Calculated properties

## cubic Al2MnV (F-43m, #216)
MACE-MPA-0 (machine-learned potential) results
minimum optical phonon frequency ω_min at the Γ point (imaginary modes negative): 159.9 cm-1

## rhombohedral CO2 (carbon dioxide) (R-3c, #167), external pressure of 2 GPa
r²SCAN+D3(BJ) results
minimum optical phonon frequency ω_min at the Γ point (imaginary modes negative): 43.17 cm-1

## tetragonal AsGeNi6 (P4/mmm, #123)
PBEsol results
minimum optical phonon frequency ω_min at the Γ point (imaginary modes negative): 123.5 cm-1
basal-plane resistivity due to electron-phonon scattering at 300 K: 25.14 μΩ·cm
phonon contribution to the c-axis resistivity at 300 K: 36.30 μΩ·cm
e-ph coupling constant: 0.210
average distance an electron travels between collisions at 300 K: 6.363 nm

## IrAl7 (Cmmm)
HSE06 results
minimum optical phonon frequency ω_min at the Γ point (imaginary modes negative): 89.37 cm-1

## rhombohedral C5Si2TiW2 (R3m, #160), +3% [0001] uniaxial strain, lateral dimensions fixed
r²SCAN results
minimum optical phonon frequency ω_min at the Γ point (imaginary modes negative): 51.21 cm-1

## triclinic Cd4SSe2Te3Zn2 (P1, #1), biaxial ε_∥ = +1%, (100) plane
Stillinger-Weber (force field) results
minimum optical phonon frequency ω_min at the Γ point (imaginary modes negative): 64.76 cm-1

## Ga3Al2AsSb4 (R3m)
PET-OMAD-S (machine-learned potential) results
minimum optical phonon frequency ω_min at the Γ point (imaginary modes negative): 33.00 cm-1

## rhombohedral BiSTeTl (R3m, #160)
PBEsol results
minimum optical phonon frequency ω_min at the Γ point (imaginary modes negative): 45.27 cm-1

## hexagonal ZnP2 (zinc diphosphide) (P63/mmc, #194)
optB88-vdW results
minimum optical phonon frequency ω_min at the Γ point (imaginary modes negative): 49.94 cm-1

## ZnGa2SiAs4 (I-42m), -2% biaxial strain in the (100) plane
PBEsol results
minimum optical phonon frequency ω_min at the Γ point (imaginary modes negative): 69.47 cm-1

## tetragonal Au4Ti (I4/m, #87), biaxial ε_∥ = +0.8%, (110) plane
EAM (force field) results
minimum optical phonon frequency ω_min at the Γ point (imaginary modes negative): 70.43 cm-1

## Al2RuPd (Fm-3m), on the lattice of Hf2RuPd
r²SCAN results
minimum optical phonon frequency ω_min at the Γ point (imaginary modes negative): 81.04 cm-1